Simulation summary

Hf₂Nb₅VS₁₂ [P1, triclinic] by LAK (remark: doubtful: it includes the strain energy of another functional's geometry) -> mixing energy relative to HfNb₃S₆ and HfV₃S₆ in the R3̄ structure 3.476 meV per atom